GaN, Fe_Ga-P_N pair, q = 0, S = 5/2, approximately C_3v symmetry by DFT-HSE06 => net spin on all the Fe atoms 4.01 electrons, net spin on all the Ga atoms 0.15 electrons, net spin on all the N atoms 0.65 electrons, net spin on all the P atoms 0.18 electrons